TiSiO4 (P-6m2) | r2SCAN+D3(BJ) | formation energy from the elements: -3.1 eV/atom
CaPt3O6 (Cmmm) | rev-vdW-DF2 (remark: doubtful: it includes the strain energy of another functional's geometry) | formation energy from the elements: -1.2 eV/atom
chromium tungsten molybdenum sulfide (Cr2WMoS8) (P3m1) | PBE+D3(BJ) (remark: doubtful) | formation energy from the elements: -0.9 eV/atom
vanadium tantalum niobium oxide (V2TaNbO8) (Pm), magnetic ordering: ferromagnetic | vdW-DF-C09 (remark: doubtful: it includes the strain energy of another functional's geometry) | formation energy from the elements: -2.8 eV/atom
lanthanum platinum antimonide (La3Pt3Sb4) (I-43d) | optB88-vdW (remark: doubtful: it includes the strain energy of another functional's geometry) | formation energy from the elements: -1.0 eV/atom
Ni4SeTe3 (P4mm) | DFT-LDA | formation energy from the elements: -0.1 eV/atom
Rb2AgAsO4 (P21/m) | DFT (PBEsol) | formation energy from the elements: -1.4 eV/atom
Zn2Si2C3 (R3m) | DFT (PBE) | formation energy from the elements: 0.5 eV/atom